1. ZrHf₂S₆, ultrathin sheet, -2% biaxial strain in its plane: PBEsol average nearest-neighbor distance 2.514 angstrom, vertical distance between the top and bottom atoms 2.967 angstrom, shortest center-to-vertex distance in the Zr coordination polyhedron 2.531 angstrom, distance from Zr to its farthest first-shell neighbor 2.536 angstrom